Simulation summary

rutile cell of 8 TiO₂ formula units in which silicon replaces 1 of the titanium atoms, film orientation: (110), biaxial strain: +2%, SG: C2, axes: ideal rutile cell, a ≤ b by PBEsol on r2SCAN+rVV10 geometries (remark: not checked against measurements; for one orientation of the dopants) -> average Born effective charge of Ti along the a axis 5.86 e, average Ti Born charge Z* parallel to b 5.86 e, mean Ti Born charge Z* parallel to the c axis 7.23 e, average Born effective charge of Si along the a axis 4.54 e, average Si Born charge Z* parallel to b 4.54 e, mean Si Born charge Z* parallel to the c axis 5.37 e
TiO₂ in the rutile structure, (101) film at -2% biaxial strain, space group P21/c, the ideal rutile cell's axes by PBEsol on r2SCAN+rVV10 geometries (remark: not checked against measurements) -> average Born effective charge of Ti along the a axis 6.49 e, average Ti Born charge Z* parallel to b 6.38 e, mean Ti Born charge Z* parallel to the c axis 7.56 e, average Born effective charge of O along the a axis -3.24 e, average O Born charge Z* parallel to b -3.19 e, mean O Born charge Z* parallel to the c axis -3.78 e